Simulation summary

Within r2SCAN+U, Sr2Fe2O5 (space group Fmmm) is found to have a volume dependence of the magnetic moment, ∂ln m/∂ln V of 0.08 and a bulk modulus B of 120 GPa.
Within r2SCAN+rVV10, Li2Nb4O11 (space group C2/m) is found to have an average electron effective mass of 1.60 m0.